Computed values

Compound; Case; Method; Remark; Calculated intrinsic band gap of the host material [eV]
1.4×10²¹ cm⁻³ Mg-doped InAlP2 (P-4m2 host, In-site dopant fraction 12.5%); non-SOC calculation, ordered alloy host at its undoped r2SCAN lattice constants, periodic neutral impurity array; LAK on r2SCAN geometries; not checked against measurements; 2.322